Compound & Symmetry & Method & Result \\
\hline
TeBrCl (111) surface & P2$_{1}$/c & r²SCAN+rVV10 & specific surface energy 0.19 J m⁻² \\
RbTl2GeS3 & C2/m & HSE & calculated smallest direct band-gap energy E$_{g}$,dir 2.43 eV \\
Cs2Ba2O3 & P21/c & r²SCAN+rVV10 & G-modulus 8 GPa; modulus of elasticity 22 GPa \\
Ba$_{4}$OF$_{6}$ (111) surface & P-42m & r²SCAN & specific surface energy 0.36 J m⁻² \\
FeTaP & Pnma & PBEsol+DMFT at 600 K with a fixed double counting, paramagnetic & DMFT-calculated electronic gap of the paramagnet 0.0 eV; DMFT mass enhancement 1.22; DMFT electronic specific heat coefficient per formula unit 2.1 mJ/(mol K²); largest DMFT instantaneous local moment m$_{inst}$ along the spin quantisation axis 1.66 μ_B; largest long-lived local moment along one axis in paramagnetic DMFT 0.09 μ_B \\
KCaCl3 & Pm-3m & r²SCAN+rVV10 & G-modulus 14 GPa; modulus of elasticity 37 GPa \\
PZT 50/50 (110) surface & I4mm & r²SCAN & specific surface energy 0.90 J m⁻² \\
Mn$_{4}$SrO$_{8}$ & C2/m & HSE & mean atomic volume 13.7 Å³ per atom \\